polar o-phase (Pca21) HfO<sub>2</sub> (101) film with 12 layers of metal ions and vacuum on both sides, polar axis [001], coverage of 3 H<sub>2</sub>O per 36 Å² on each face, with 1 H⁺ per 36 Å² shifted from the positive face to the negative face by r²SCAN+rVV10 (remark: not checked against measurements) → average net cation charge from Bader analysis in cation layer 7, counted from the face with positive bound charge 2.66 e, average net cation charge from Bader analysis in cation layer 8, counted from the face with positive bound charge 2.66 e, average net cation charge from Bader analysis in cation layer 9, counted from the face with positive bound charge 2.66 e, average net cation charge from Bader analysis in cation layer 10, counted from the face with positive bound charge 2.66 e, average net cation charge from Bader analysis in cation layer 11, counted from the face with positive bound charge 2.67 e, average net cation charge from Bader analysis in cation layer 12, counted from the face with positive bound charge 2.66 e
interstitial H in non-crystalline In<sub>2</sub>O<sub>3</sub>, structure 3, 180 atoms per cell by DFT-r2SCAN (remark: a learned potential made the glass; not checked against measurements) → average energy across every O site relative to the most stable form found, +1 charge state 0.93 eV, spread (standard deviation) of the site energies over all O sites, charge state +1 0.41 eV
hydroxylated monoclinic ZrO2(-111), with 4.5 bridging OH per nm², HfCl4 adsorbed on a full inhibitor layer of ethanol (bound by EtOH + OH* → C2H5O* + H2O; 4.5 per nm²), less one molecule per cell,, 1.33 nm² cell, gas at 10 Pa by transition-state theory on ωB97M-V//r²SCAN+rVV10 (remark: not checked against measurements; with estimated vibrations) → log₁₀ of the equilibrium fractional surface coverage of the undissociated molecule at 250 °C, reactions excluded 0.0
decomposition of surface-bound CH<sub>3</sub>CH(CH<sub>3</sub>)CHC(CH<sub>3</sub>)CH<sub>3</sub> to surface-bound CH<sub>3</sub>C(CH<sub>3</sub>)CHC(CH<sub>3</sub>)CH<sub>3</sub> and hydrogen adatom on Ru(0001) by harmonic transition-state theory on optB88-vdW//rev-vdW-DF2 (remark: the same calculation in rev-vdW-DF2 missed its lab check on barriers) → base-10 logarithm of the forward reaction rate constant in s⁻¹ at 200 °C 11.5, base-10 logarithm of the forward reaction rate constant in s⁻¹ at 300 °C 11.8, base-10 logarithm of the forward reaction rate constant in s⁻¹ at 400 °C 12.0, log10 k<sub>b</sub> (s⁻¹ per site, unit coverages) at 300 °C 6.6, log₁₀ of the surface reaction probability per collision from the gas phase at 300 °C 0.0
gaseous AlH(OtBu)⁺, singlet, rearranged, cation of: (tert-butoxo)hydridoaluminium by ωB97X-D3(BJ) → shortest aluminum–hydrogen distance 1.544 Å, Al–O interatomic distance 1.662 Å
cobalt metal (Co) (P6<sub>3</sub>/mmc, hexagonal), brittle cleavage along a (0001) sheet of Ga solutes occupying Co lattice sites, 4.78 Ga atoms/nm² (1 per 4 primitive surface cells), charge-neutral supercell, cleaved between atomic layers 1.98 Å apart by DFT-PBEsol → decohesion energy without relaxation at a separation of 0.25 Å beyond the equilibrium interplanar spacing 0.387 J m-2, decohesion energy without relaxation at a separation of 0.45 Å beyond the equilibrium interplanar spacing 0.985 J m-2, decohesion energy without relaxation at a separation of 0.52 Å beyond the equilibrium interplanar spacing 1.212 J m-2, decohesion energy without relaxation at a separation of 0.65 Å beyond the equilibrium interplanar spacing 1.633 J m-2, decohesion energy without relaxation at a separation of 0.9 Å beyond the equilibrium interplanar spacing 2.375 J m-2, decohesion energy without relaxation at a separation of 1.4 Å beyond the equilibrium interplanar spacing 3.436 J m-2
amorphous Ga-Zn oxide (Ga:Zn = 1:5), O atom (neighbours Zn at 1.94 Å (which has 4 O), Zn at 1.97 Å (3 O), Zn at 2.04 Å (4 O), Zn at 2.06 Å (4 O); 3.19 Å from the defect) at an O vacancy holding one H (charge 0; as H on metal; the missing O was bonded to 4 Zn; nearest metals Zn at 1.9 Å, Zn at 1.9 Å, Zn at 1.9 Å, Zn at 2.7 Å and Zn at 2.9 Å) by HSE06 on r²SCAN geometries (remark: not checked against measurements; a learned potential made the glass; it may ionize in a larger cell; this form is never the stable one in HSE06) → one-third of the trace of the ¹⁷O hyperfine tensor -42.2 MHz, ¹⁷O hyperfine tensor eigenvalue closest to zero -34.5 MHz, oxygen-17 principal hyperfine parameter A of intermediate magnitude -34.7 MHz, principal ¹⁷O hyperfine coupling constant of largest magnitude -57.6 MHz
N on O's site in amorphous In-Ga-Zn oxide (In:Ga:Zn = 2:1:1), at an O site originally bonded to Ga at 1.87 Å, In at 2.05 Å, In at 2.14 Å by HSE06 (relaxed in HSE06) (remark: a learned potential made the glass; not checked against measurements, and a related check on crystals missed; one site in one model) → effective U of the defect 0.94 eV